{"formula": "CaCu2GeSe4", "sg": "I-42m", "xc": "HSE06", "computed minimum direct band gap [eV]": 1.82, "computed band gap with SOC [eV]": 1.77}
{"formula": "Ca5Ga6", "sg": "Cmmm", "xc": "r2SCAN", "ħω_p [eV]": 3.37, "√⟨v_F²⟩ [×10⁵ m/s]": 4.42, "product of resistivity and mean free path [×10⁻¹⁶ Ω m²]": 20.9, "smallest intraband plasma frequency [eV]": 1.93, "maximum plasma frequency [eV]": 4.41, "product of resistivity and electron mean free path along the most favourable axis [×10⁻¹⁶ Ω m²]": 13.3}